MoPdNi2Ge2 (P4mm) was studied in AM05, where its DOS within ~0.2 eV of E_F equals 0.860 states/eV per atom.
Si5C (P3m1) (at 2 GPa) was studied in HSEsol, where its DOS within ~0.2 eV of E_F equals 0.037 states/eV per atom.
ScRhAu2 (P4/mmm) (-1.5% uniaxial strain along [110]) was studied in MS2, where its DOS within ~0.2 eV of E_F equals 0.128 states/eV per atom, its strain-induced change in total energy equals 1.906 meV atom⁻¹ and its uniaxial stress σ (positive in tension) equals -2.813 GPa.
TiHfCAs (P-6m2) was studied in r2SCAN-L, where its DOS within ~0.2 eV of E_F equals 0.602 states/eV per atom.
Within r2SCAN+D3(BJ)+SOC, LaAg2Al2 (I4/mmm) is found to have a DOS within ~0.2 eV of E_F of 0.553 states/eV per atom.
Within HSE06, Ca6PtAg (Amm2) is found to have a DOS within ~0.2 eV of E_F of 0.602 states/eV per atom.
LiNi7 (Fm-3m) (on the lattice of PtNi7) was studied in PBEsol+SOC, where its DOS within ~0.2 eV of E_F equals 1.236 states/eV per atom, its maximum local spin moment equals 0.573 Bohr magnetons and its largest orbital moment magnitude on any atom equals 0.050 Bohr magnetons.
Within PBEsol, Ta2C (R-3m) is found to have a DOS within ~0.2 eV of E_F of 0.614 states/eV per atom and an average Fermi velocity of 3.835 10⁵ m/s.
Within HSE06, Nb2WVC4 (P3m1) is found to have a DOS within ~0.2 eV of E_F of 0.539 states/eV per atom.
Within HSE06, Zr6AuP2 (P-62m) is found to have a DOS within ~0.2 eV of E_F of 0.508 states/eV per atom.
Y2Ir3Zn (R-3m) was studied in N12, where its DOS within ~0.2 eV of E_F equals 0.693 states/eV per atom.
Within LDA, Ta3Cu (Pm-3n) (on the lattice of Ta3Au) is found to have a DOS within ~0.2 eV of E_F of 1.391 states/eV per atom.
AuSn2 (R-3m) (+1.5% shear strain between [11-20] and [0001]) was studied in LDA+SOC, where its DOS within ~0.2 eV of E_F equals 0.503 states/eV per atom and its average Fermi velocity equals 8.980 10⁵ m/s.
Zr3Te5Se (R3) was studied in rVV10, where its DOS within ~0.2 eV of E_F equals 0.280 states/eV per atom, its G_Hill equals 19.21 GPa, its VRH Young's modulus equals 47.24 GPa, its elastic stiffness c11 equals 73.94 GPa, its elastic stiffness c12 equals 16.13 GPa and its elastic stiffness c13 equals 13.08 GPa.
CSi3 (P-4m2) was studied in HSE06, where its DOS within ~0.2 eV of E_F equals 0.046 states/eV per atom.
InGa2AlP4 (C2/m) was studied in HSE06, where its DOS within ~0.2 eV of E_F equals 0.232 states/eV per atom.